First-principles data

ilmenite-type zinc metastannate (space group R-3, #148) | DFT-HSE06 | p-type Fermi surface complexity factor calculated with the HSE06 hybrid functional: 6.7 | smallest principal hole effective mass (HSE06): 2.43 m_e | HSE06-calculated hole mass m_h along the highest-mass direction: 5.34 m_e | min[E_VB1(k) − E_VB2(k)] for the top two valence bands near the VBM (HSE06): 0.00 eV | assured N_v*K* for holes (HSE06): 6.7 | assured m*_DOS,h (HSE06): 11.11 m_e
ZnAl2Se4 (space group I-4) | DFT-HSE06 | p-type Fermi surface complexity factor calculated with the HSE06 hybrid functional: 2.2 | smallest principal hole effective mass (HSE06): 1.09 m_e | HSE06-calculated hole mass m_h along the highest-mass direction: 1.11 m_e | min[E_VB1(k) − E_VB2(k)] for the top two valence bands near the VBM (HSE06): 0.00 eV | assured N_v*K* for holes (HSE06): 2.2 | assured m*_DOS,h (HSE06): 1.89 m_e
ordered In0.5Al0.5P (space group I-42d, #122) | DFT-HSE06 | p-type Fermi surface complexity factor calculated with the HSE06 hybrid functional: 1.8 | smallest principal hole effective mass (HSE06): 0.61 m_e | HSE06-calculated hole mass m_h along the highest-mass direction: 0.68 m_e | min[E_VB1(k) − E_VB2(k)] for the top two valence bands near the VBM (HSE06): 0.01 eV | assured N_v*K* for holes (HSE06): 1.8 | assured m*_DOS,h (HSE06): 0.96 m_e
Cu2GeSeTe2 (space group Cmc21, #36) | DFT-HSE06 | p-type Fermi surface complexity factor calculated with the HSE06 hybrid functional: 1.0 | smallest principal hole effective mass (HSE06): 0.39 m_e | HSE06-calculated hole mass m_h along the highest-mass direction: 1.75 m_e | min[E_VB1(k) − E_VB2(k)] for the top two valence bands near the VBM (HSE06): 0.09 eV | assured N_v*K* for holes (HSE06): 1.0 | assured m*_DOS,h (HSE06): 0.60 m_e
strontium tin selenide SrSn3Se4 (space group Pm, #6) | DFT-HSE06 | p-type Fermi surface complexity factor calculated with the HSE06 hybrid functional: 1.7 | smallest principal hole effective mass (HSE06): 0.18 m_e | HSE06-calculated hole mass m_h along the highest-mass direction: 3.05 m_e | min[E_VB1(k) − E_VB2(k)] for the top two valence bands near the VBM (HSE06): 0.25 eV | assured N_v*K* for holes (HSE06): 1.7 | assured m*_DOS,h (HSE06): 0.41 m_e
ordered Mg0.6Zn0.4Te (space group I-4m2, #119) | DFT-HSE06 | p-type Fermi surface complexity factor calculated with the HSE06 hybrid functional: 1.0 | smallest principal hole effective mass (HSE06): 0.75 m_e | HSE06-calculated hole mass m_h along the highest-mass direction: 1.36 m_e | min[E_VB1(k) − E_VB2(k)] for the top two valence bands near the VBM (HSE06): 0.03 eV | assured N_v*K* for holes (HSE06): 1.0 | assured m*_DOS,h (HSE06): 0.90 m_e
indium gallium selenide InGaSe3 (space group P61, #169) | DFT-HSE06 | p-type Fermi surface complexity factor calculated with the HSE06 hybrid functional: 1.2 | smallest principal hole effective mass (HSE06): 2.17 m_e | HSE06-calculated hole mass m_h along the highest-mass direction: 2.54 m_e | min[E_VB1(k) − E_VB2(k)] for the top two valence bands near the VBM (HSE06): 0.02 eV | assured N_v*K* for holes (HSE06): 1.2 | assured m*_DOS,h (HSE06): 2.61 m_e
CdBe4Te5 (space group I-4m2) | DFT-HSE06 | p-type Fermi surface complexity factor calculated with the HSE06 hybrid functional: 0.8 | smallest principal hole effective mass (HSE06): 0.41 m_e | HSE06-calculated hole mass m_h along the highest-mass direction: 0.58 m_e | min[E_VB1(k) − E_VB2(k)] for the top two valence bands near the VBM (HSE06): 0.09 eV | assured N_v*K* for holes (HSE06): 0.8 | assured m*_DOS,h (HSE06): 0.39 m_e
IrSSb (space group Pca21, #29) | DFT-HSE06 | p-type Fermi surface complexity factor calculated with the HSE06 hybrid functional: 2.9 | smallest principal hole effective mass (HSE06): 0.68 m_e | HSE06-calculated hole mass m_h along the highest-mass direction: 0.86 m_e | min[E_VB1(k) − E_VB2(k)] for the top two valence bands near the VBM (HSE06): 0.08 eV | assured N_v*K* for holes (HSE06): 2.2 | assured m*_DOS,h (HSE06): 1.35 m_e
CuAu-I ordered InGaAs2 (space group P-4m2) | DFT-HSE06 | p-type Fermi surface complexity factor calculated with the HSE06 hybrid functional: 0.7 | smallest principal hole effective mass (HSE06): 0.36 m_e | HSE06-calculated hole mass m_h along the highest-mass direction: 0.50 m_e | min[E_VB1(k) − E_VB2(k)] for the top two valence bands near the VBM (HSE06): 0.08 eV | assured N_v*K* for holes (HSE06): 0.7 | assured m*_DOS,h (HSE06): 0.31 m_e
Al4CdSSb4 (space group R3m, #160) | DFT-HSE06 | p-type Fermi surface complexity factor calculated with the HSE06 hybrid functional: 1.7 | smallest principal hole effective mass (HSE06): 0.20 m_e | HSE06-calculated hole mass m_h along the highest-mass direction: 9.42 m_e | min[E_VB1(k) − E_VB2(k)] for the top two valence bands near the VBM (HSE06): 0.21 eV | assured N_v*K* for holes (HSE06): 1.7 | assured m*_DOS,h (HSE06): 0.43 m_e
indium gallium nitride InGa2N3 (space group Cmc21, #36) | DFT-HSE06 | p-type Fermi surface complexity factor calculated with the HSE06 hybrid functional: 1.7 | smallest principal hole effective mass (HSE06): 1.36 m_e | HSE06-calculated hole mass m_h along the highest-mass direction: 1.54 m_e | min[E_VB1(k) − E_VB2(k)] for the top two valence bands near the VBM (HSE06): 0.01 eV | assured N_v*K* for holes (HSE06): 1.7 | assured m*_DOS,h (HSE06): 2.06 m_e
barium erbium copper sulfide BaErCuS3 (space group Cmcm, #63) | DFT-HSE06 (remark: without spin-orbit coupling) | p-type Fermi surface complexity factor calculated with the HSE06 hybrid functional: 1.0 | smallest principal hole effective mass (HSE06): 0.51 m_e | HSE06-calculated hole mass m_h along the highest-mass direction: 1.50 m_e | min[E_VB1(k) − E_VB2(k)] for the top two valence bands near the VBM (HSE06): 0.06 eV | assured N_v*K* for holes (HSE06): 1.0 | assured m*_DOS,h (HSE06): 0.87 m_e
Cu2Se2SiTe2Zn (space group C2, #5) | DFT-HSE06 | p-type Fermi surface complexity factor calculated with the HSE06 hybrid functional: 1.0 | smallest principal hole effective mass (HSE06): 0.37 m_e | HSE06-calculated hole mass m_h along the highest-mass direction: 0.84 m_e | min[E_VB1(k) − E_VB2(k)] for the top two valence bands near the VBM (HSE06): 0.06 eV | assured N_v*K* for holes (HSE06): 1.0 | assured m*_DOS,h (HSE06): 0.51 m_e
ordered HgGe0.5Si0.5P2 (space group I-4, #82) | DFT-HSE06 | p-type Fermi surface complexity factor calculated with the HSE06 hybrid functional: 1.1 | smallest principal hole effective mass (HSE06): 0.23 m_e | HSE06-calculated hole mass m_h along the highest-mass direction: 0.48 m_e | min[E_VB1(k) − E_VB2(k)] for the top two valence bands near the VBM (HSE06): 0.18 eV | assured N_v*K* for holes (HSE06): 1.1 | assured m*_DOS,h (HSE06): 0.38 m_e
RhSSb (space group P213, #198) | DFT-HSE06 | p-type Fermi surface complexity factor calculated with the HSE06 hybrid functional: 5.9 | smallest principal hole effective mass (HSE06): 0.39 m_e | HSE06-calculated hole mass m_h along the highest-mass direction: 0.39 m_e | min[E_VB1(k) − E_VB2(k)] for the top two valence bands near the VBM (HSE06): 0.26 eV | assured N_v*K* for holes (HSE06): 5.9 | assured m*_DOS,h (HSE06): 1.28 m_e
InPSeZn (space group R3m, #160) | DFT-HSE06 | p-type Fermi surface complexity factor calculated with the HSE06 hybrid functional: 1.1 | smallest principal hole effective mass (HSE06): 0.38 m_e | HSE06-calculated hole mass m_h along the highest-mass direction: 1.55 m_e | min[E_VB1(k) − E_VB2(k)] for the top two valence bands near the VBM (HSE06): 0.07 eV | assured N_v*K* for holes (HSE06): 1.1 | assured m*_DOS,h (HSE06): 0.54 m_e
As4GeSe8 (space group F-43m, #216) | DFT-HSE06 | p-type Fermi surface complexity factor calculated with the HSE06 hybrid functional: 4.6 | smallest principal hole effective mass (HSE06): 0.57 m_e | HSE06-calculated hole mass m_h along the highest-mass direction: 0.57 m_e | min[E_VB1(k) − E_VB2(k)] for the top two valence bands near the VBM (HSE06): 0.05 eV | assured N_v*K* for holes (HSE06): 4.6 | assured m*_DOS,h (HSE06): 1.57 m_e
AgZn2GaSe4 (space group I-42m) | DFT-HSE06 | p-type Fermi surface complexity factor calculated with the HSE06 hybrid functional: 1.1 | smallest principal hole effective mass (HSE06): 0.64 m_e | HSE06-calculated hole mass m_h along the highest-mass direction: 0.78 m_e | min[E_VB1(k) − E_VB2(k)] for the top two valence bands near the VBM (HSE06): 0.00 eV | assured N_v*K* for holes (HSE06): 1.1 | assured m*_DOS,h (HSE06): 0.77 m_e
stannite Cu2HgSiTe4 (space group I-42m) | DFT-HSE06 | p-type Fermi surface complexity factor calculated with the HSE06 hybrid functional: 1.9 | smallest principal hole effective mass (HSE06): 0.37 m_e | HSE06-calculated hole mass m_h along the highest-mass direction: 0.42 m_e | min[E_VB1(k) − E_VB2(k)] for the top two valence bands near the VBM (HSE06): 0.00 eV | assured N_v*K* for holes (HSE06): 1.9 | assured m*_DOS,h (HSE06): 0.60 m_e
CuAu-ordered GaSb0.5As0.5 (space group P-4m2, #115) | DFT-HSE06 | p-type Fermi surface complexity factor calculated with the HSE06 hybrid functional: 0.7 | smallest principal hole effective mass (HSE06): 0.26 m_e | HSE06-calculated hole mass m_h along the highest-mass direction: 0.37 m_e | min[E_VB1(k) − E_VB2(k)] for the top two valence bands near the VBM (HSE06): 0.09 eV | assured N_v*K* for holes (HSE06): 0.7 | assured m*_DOS,h (HSE06): 0.23 m_e
Cu3TaTe4 (space group P-43m) | DFT-HSE06 | p-type Fermi surface complexity factor calculated with the HSE06 hybrid functional: 1.9 | smallest principal hole effective mass (HSE06): 0.46 m_e | HSE06-calculated hole mass m_h along the highest-mass direction: 0.46 m_e | min[E_VB1(k) − E_VB2(k)] for the top two valence bands near the VBM (HSE06): 0.00 eV | assured N_v*K* for holes (HSE06): 1.9 | assured m*_DOS,h (HSE06): 0.70 m_e
calcium zinc arsenide CaZn2As2 (space group P-3m1, #164) | DFT-HSE06 | p-type Fermi surface complexity factor calculated with the HSE06 hybrid functional: 0.9 | smallest principal hole effective mass (HSE06): 0.30 m_e | HSE06-calculated hole mass m_h along the highest-mass direction: 0.50 m_e | min[E_VB1(k) − E_VB2(k)] for the top two valence bands near the VBM (HSE06): 0.05 eV | assured N_v*K* for holes (HSE06): 0.9 | assured m*_DOS,h (HSE06): 0.33 m_e
Ag2BeGeSe4 (space group I-4, #82) | DFT-HSE06 | p-type Fermi surface complexity factor calculated with the HSE06 hybrid functional: 1.2 | smallest principal hole effective mass (HSE06): 0.43 m_e | HSE06-calculated hole mass m_h along the highest-mass direction: 0.73 m_e | min[E_VB1(k) − E_VB2(k)] for the top two valence bands near the VBM (HSE06): 0.20 eV | assured N_v*K* for holes (HSE06): 1.2 | assured m*_DOS,h (HSE06): 0.67 m_e